Simulation summary

When the reaction P=O + H2 → P(H)-OH of one molecule with one P=O bond in borophosphosilicate glass (BPSG) with 3 B and 2 P atoms per 14 Si atoms (Si$_{28}$B$_{6}$P$_{4}$O$_{75}$ cell) (d(P=O) = 1.45 Å at one site picked for a low product energy, attacked P coordination 4 O, double-bonded O coordination 1 P) is calculated with transition-state theory on r2SCAN+rVV10 (remark: not checked against measurements; the glass is a bond-switching model; other bonds change too; no tunnelling or back reaction), the log10 prefactor (s⁻¹, incl. ZPE term, 25 °C) is 12.5, the base-10 logarithm of the unimolecular rate constant in s⁻¹ for reaction of the pre-reactive complex at 400 °C is -0.7, the log10 per-bond rate (s⁻¹, equilibrated with 1 bar of gas, 400 °C) is -9.6, the log10 prefactor (s⁻¹, incl. ZPE term, 400 °C) is 12.3, the base-10 logarithm of the unimolecular rate constant in s⁻¹ for reaction of the pre-reactive complex at 900 °C is 4.7 and the log10 per-bond rate (s⁻¹, equilibrated with 1 bar of gas, 900 °C) is -2.8.